r2SCAN+rVV10+SOC predicts that Pb(Ga) (site 1 of 3) in orthorhombic Sr2Ir3AuGa4 [C222] (1/12 substitution) has a substitutional energy of 1.40 eV.